DFT results

Crystal & Symmetry & Case & Theory & Remark & in-plane (⊥ c) lattice thermal conductivity at 300 K [W/m·K] & c-axis lattice thermal conductivity κL at 300 K [W/m·K] \\
\hline
4H-silicon carbide & P63mc & substitutional vanadium impurity at the silicon site, 1×10²⁰ defects per cm³ on Si k sites of the 4H polytype, -1 charge state, 2 unpaired electrons each, excluding scattering by free carriers & HSE06 (partly with r2SCAN force constants) + T-matrix and Boltzmann transport & the same calculation in r2SCAN missed its lab check on dopants that give free carriers; the defect's scattering is probably a little low; leaves out scattering by the defect's spin or reorientation; from a small supercell, whose images affect the defect strongly & 246 & 210 \\